First-principles data

When GeSe2 in P-3m1 is calculated with PET-OMAD-S (machine-learned potential) (remark: doubtful: it includes the strain energy of another functional's geometry), the total-energy difference E − E_Fdd2 is 58.15 meV per atom.